Compound, Symmetry, Case, Functional, Remark, Result
β-Ga₂O₃, -, "calcium replacing gallium next to an oxygen vacancy, charge +2, spin 1/2, on the Ga site with 4 O at a mean 1.84 Å and the O site with 3 Ga at a mean 1.91 Å, about C1 symmetry, nucleus: Ga with 6 O at 1.92 to 2.08 Å, 2.06 Å from the atom with the most spin", DD-PBE0 on HSE06 geometries, the isotropic part lacks core polarization, A_iso(⁶⁹Ga) -47.3 MHz; ⁶⁹Ga anisotropic hyperfine parameter b (A∥ = a + 2b) -0.27 MHz
amorphous GaZnO_x (Ga/Zn = 1/5), -, "Zn atom (bonded to 4 O; 3.72 Å from the defect) at an O vacancy (charge 0; the missing O was bonded to 1 Ga and 2 Zn; nearest metals Zn at 1.6 Å, Zn at 1.6 Å, Ga at 2.4 Å, Zn at 2.7 Å and Zn at 2.8 Å)", DFT (r2SCAN), such values missed their lab check; a learned potential made the glass, ⁶⁷Zn C_Q 26.9 MHz; asymmetry parameter of the nuclear quadrupole interaction 0.30
Mg substituting for Hf in a stack of monoclinic HfO₂(010) sandwiched between Mo(110) electrodes with 5.6 extra O atoms/nm², -, "10.6 Å from the electrode's outer plane at interface 2, in the monoclinic HfO2, at a site bonded to 7 O, 9.4×10¹³ per cm²", LAK, one site in one model, defect charge state q at the Fermi level of the electrode -2 e; Bader electron transfer from the defect to the electrode -0.79; net atomic charge of Mg from Bader analysis 1.78 e
Ti₂AlN, P6₃/mmc, "Cl bound to the Al vacancy, Cl next to 3 Ti, including the vacancy's formation, Cl taken from HCl with release of H2, removed Al referred to the pure element", DFT (r2SCAN), not checked against measurements, dissolution energy neglecting zero-point vibrations 2.51 eV; zero-point-corrected energy of solution ΔE_sol 2.50 eV
"rhodium (111) surface, bare before adsorption, with 4.0 × 10¹⁴ O atoms/cm² adsorbed", -, "removal of one surface atom as RhO2(g), 0.75 nm² cell", rev-vdW-DF2//r²SCAN+rVV10, not checked against measurements; an upper bound; its electronic state is in doubt; r2SCAN+rVV10's magnetism here may be an artefact, "minimum removal energy over the sites sampled, any ligands coming from the surface 7.11 eV"
ordered Mg₀.₇₅Cd₀.₂₅Te, P4̄3m, "platinum in an interstitial position, an ordered alloy, with chemical potentials relative to the elements of 0 eV for Pt", r²SCAN+rVV10 with HSE06 band edges, a lower state may be missing; the defect may not keep this charge in a larger cell; an unsure finite-size correction; not checked against measurements, defect formation energy at the valence band maximum (q = +3) 1.06 eV
overall reaction 5 Ti(CH₃)Cl₃(g) + 11 Si₂H₆(g) → Ti₅Si₃(s) + 15 SiH₃Cl(g) + 4 SiH₄(g) + 5 CH₄(g), -, -, ωB97M-V with measured sublimation enthalpies and rev-vdW-DF2's formation energy of the solid, this method missed its lab check, "change in enthalpy on reaction, ΔH, at 298 K -9.74 eV"
the reaction MoO2F2* → MoOF2* + O* on Mo(110) precovered with 10.7 F per nm², -, 1.12 nm² cell, rev-vdW-DF2, "this method missed its lab check on clean surfaces' barriers; the layer has a lower arrangement that the search missed; the layer rearranges into a higher form than its reference, and a lower one may exist; the clean surface was searched harder than the layer; only an estimate, as no saddle converged", "transition-state energy relative to that on the clean surface, both referenced to the gas phase 1.01 eV"
polar orthorhombic (Pca21) ZrO2 with Sc on 6.25% of the cation sites and Cl on 3.12% of the anion sites, -, "stress-free, one quasi-random Zr30Sc2O62Cl2 cell, single domain, axis 1 the long one and 3 along the polarization as counted from fluorite", hybrid DFT (HSE06), not checked against measurements, elastic constant C11 319 GPa; elastic constant C22 373 GPa; elastic constant C33 357 GPa; elastic constant C23 113 GPa; elastic constant C13 78 GPa; elastic constant C12 120 GPa
β-Si₃N₄(0001) surface with 6.0 NH₂ and 6.0 NH groups per nm², -, "O atom (in a molecule with no bond to the surface; bonded to C; accepting an H bond from N) of intact adsorbed tBuCOOH, coverage 0.67 per nm²", r²SCAN ΔSCF on r²SCAN+rVV10 geometries, "its lab check passed, but had no case like this", "O 1s BE (vs. E_vac of the adsorbate-free surface, one-point calibration to experiment) 535.64 eV"
α-Al₂O₃, -, "silicon replacing aluminum next to an oxygen interstitial, charge 0, spin 1/2, about C1 symmetry, nucleus: Al with 7 O at 1.87 to 2.15 Å, 1.87 Å from the atom with the most spin", hybrid DFT (HSE06), this charge is never the stable one; the isotropic part lacks core polarization, isotropic hyperfine parameter a for ²⁷Al -31.1 MHz; axial part b of the aluminum-27 hyperfine interaction (A∥ = A_iso + 2b) 0.86 MHz
amorphous phase of In-Ga-Zn-O with 2:3:1 cation stoichiometry, -, "O atom (bonded to 1 In and 2 Ga at 1.88 to 2.08 Å), defect-free, quenched sample 4", r²SCAN with semicore states, such values missed their lab check; a learned potential made the glass, nuclear quadrupole coupling constant C_Q of ¹⁷O 5.10 MHz
a free-standing (010) film of 6 cation layers cut from polar orthorhombic (Pca21) HfO2, -, "polar axis c, 2×1 cell, bare, doped with 2 N for O and 1 O vacancy per 53 Å² cell, dopants in the outermost cation layer at the face with the higher vacuum level before doping", one-shot HSE06 on r²SCAN+rVV10 orbitals and geometries, the same calculation in r2SCAN+rVV10 missed its lab check; the doped film is only metastable with the dopants in the middle; includes a rearrangement of a face with the dopants in the middle, dopant segregation energy with respect to the film centre (negative if favourable) -0.113 eV per N
bilayer of GaSe-type Ga2SeTe (Se-Ga-Ga-Te from the bottom) on ZrSe2 sliding from AbC AbbA to AbC BccB stacking, -, "sites lettered from the bottom, anions in capitals, strained to a common lattice", rev-vdW-DF2, "not checked against measurements; rough, as the gap is nearly or fully closed", "Δ(V_vac,top − V_vac,bottom) -20.2 mV; switchable out-of-plane polarization P_2D (half the absolute change in dipole per area) 0.089 pC/m"
4H-SiC, P6₃mc, "aluminum replacing silicon next to boron replacing silicon, 4H polytype, charge -1, spin 1/2, on the hexagonal site of Si and the quasi-cubic site of Si, about Cs symmetry, nucleus: C with 1 B at 1.60 Å, 2 Si at 1.86 to 1.87 Å and 1 Al at 2.02 Å, 3.19 Å from the atom with the most spin", r²SCAN on HSE06 geometries, -, site spin magnetisation (Voronoi-cell integration) 0.060 electrons
CH₂CCH adsorbate on Al/Cu-terminated θ-phase CuAl₂(101), -, -, r²SCAN+rVV10//rev-vdW-DF2, the same calculation in rev-vdW-DF2 missed its lab check, "E_f (vs. CH₄(g), H₂(g)) 3.82 eV"
GeSe₂ in non-crystalline form, -, "reaction Ge-Se + H2S → Ge-SH + H-Se of one molecule with one Ge-Se bond, at one 2.44 Å bond picked for a low transition state, with the attacked Ge bonded to 2 Se, and the leaving Se to 2 Ge at an angle of 94° to the bond", rev-vdW-DF2 on r²SCAN+rVV10 geometries, the same calculation in r2SCAN+rVV10 missed its lab check on reaction energies; a learned potential made the glass; the attacked bond doesn't fully break, overall reaction energy from the free gas molecule and guest-free glass to the product (negative if downhill) 0.31 eV
α-cristobalite SiO2(101) with 4.9 single silanols per nm², -, "C atom (in C6H17N3Zr; bonded to 2 H and N) of the adsorbed product of the step O-Zr(NMe2)3* + H → O-Zr(NMe2)2(NMeCH2)* + H2 (earlier: Zr(NMe2)4 binds at O-H and loses NMe2 as HNMe2), coverage 0.61 per nm²", r²SCAN ΔSCF on r²SCAN+rVV10 geometries, "its lab check passed, but had no case like this; the product may have lower forms; about the mean of a spin-split line", "C 1s BE (vs. E_vac of the adsorbate-free surface, one-point calibration to experiment) 289.58 eV"
amorphous phase of In-Ga-Zn-O with 2:1:3 cation stoichiometry, -, "O atom (neighbours Zn at 1.97 Å (which has 4 O), In at 2.03 Å (5 O), In at 2.13 Å (6 O)), defect-free, quenched sample 6, 1 eV broadening, energy scale calibrated to ZnO's measured peak", r²SCAN with a full core hole, not checked against measurements; a learned potential made the glass, "peak absorption cross section at the oxygen K edge (1st peak out of 2) 1.10 Mb; σ_peak (O K-edge, 2nd of 2 peaks) 0.63 Mb"
reaction CH₃* → CH₂* + H* on Co/Si-terminated CoSi(100) with 6.8 CH₃ per nm² preadsorbed, -, 1.17 nm² cell, harmonic transition-state theory on optB88-vdW//rev-vdW-DF2, "the same calculation in rev-vdW-DF2 missed its lab check on clean surfaces' barriers; the layer rearranges into a higher form than its reference, and a lower one may exist", "log10 of the rate constant of the forward reaction in s⁻¹ at 200 °C 8.8; log10 of the rate constant of the forward reaction in s⁻¹ at 300 °C 9.6; log10 of the rate constant of the forward reaction in s⁻¹ at 400 °C 10.1; 300 °C reverse rate constant per site at unit coverages, log10(k/s⁻¹) 12.0"
"GaMe3 adsorbed on Ge(111), with one Cl on each top Ge atom", -, "coverage 0.80 per nm², intact", r²SCAN+rVV10, -, "slab deformation energy 0.00 eV; molecular deformation energy on adsorption 0.00 eV; interaction term of the adsorption energy, with adsorbate and surface in their deformed geometries -0.37 eV; ΔEc,nl on adsorption (nonlocal dispersion term) -0.24 eV"
substitutional N on an O site near the amorphous Al₂O₃/amorphous InGaZnO₄ interface, -, "2.6 Å into the amorphous Al2O3 from interface 2, at a site bonded to 2 Al, Fermi level at the VBM of amorphous InGaZnO4, against N2 molecules and O2 molecules", hybrid DFT (HSE06), one site in one model; its depth differs with its charge; not checked against measurements, E_form(q = +1) 3.27 eV
the sublimation 2 CdBr2(s) → Cd2Br4(g), -, "layered structure, space group R-3m, 1 formula unit per primitive cell", PBE0-D4//rev-vdW-DF2, "the same calculation in rev-vdW-DF2 missed its lab check on differences between like compounds; the volume may be wrong, to judge by measurements", static-lattice sublimation energy 253.6 kJ/mol; ΔH_sub(298 K) 248.8 kJ/mol
Ti(CH₃)Cl₃* → Ti(CH₂)Cl₃* + H* on Si-terminated C54-TiSi₂(111) with 10.3 Cl/nm² preadsorbed, -, 1.36 nm² cell, harmonic transition-state theory on RPBE//rev-vdW-DF2, "the layer has a lower arrangement that the search missed; the surface itself rearranges; counts from the reactant's rearranged layer; the top may be too high, as its layer is in a higher form than the reactant's; may include a further rebuilding of the surface; may be too fast, as any rise to the separated fragments isn't counted", "log10 of the reactive sticking coefficient at 300 °C, neglecting site blocking by the layer -29.2"